Simulation summary

Crystal  Space group  Case  Method  Result  experimental value
TaW2Mo  Pmmm  -  GGA-PBEsol  cell length a 3.174 angstrom; lattice constant b 4.474 angstrom; unit cell dimension c 4.509 angstrom; theoretical density 16.71 g/cm^3; mean nearest-neighbour (NN) spacing 2.743 angstrom  -
Ti2CGe MAX phase  -  -  GGA-PBEsol  cell length a 3.053 angstrom; unit cell dimension c 12.88 angstrom; theoretical density 5.759 g/cm^3; mean nearest-neighbour (NN) spacing 2.258 angstrom; smallest first-neighbour distance of titanium 2.104 angstrom; longest Ti bond length in the first coordination shell 2.104 angstrom  a = 3.07, c = 12.93 Å (MAX phase), density 5.68 g/cm³ (theoretical density from lattice parameters)
NaYSe2  R-3m  -1.6% biaxial strain in the (0001) plane  GGA-PBEsol  cell length a 4.020 angstrom; unit cell dimension c 20.95 angstrom; theoretical density 4.583 g/cm^3; mean nearest-neighbour (NN) spacing 2.868 angstrom; smallest first-neighbour distance of selenium 2.830 angstrom; longest Se bond length in the first coordination shell 2.983 angstrom  unstrained NaYSe2 (NaFeO2 type, R-3m): a = 4.118, c = 20.82 Å
rock-salt SnAs  Fm-3m  at 1.5 GPa  GGA-PBEsol  cell length a 5.675 angstrom; theoretical density 7.036 g/cm^3; mean nearest-neighbour (NN) spacing 2.838 angstrom; smallest first-neighbour distance of tin 2.838 angstrom; longest Sn bond length in the first coordination shell 2.838 angstrom; volume change -1.935 %  SnAs (rock salt, Fm-3m) at ambient pressure: a = 5.725 Å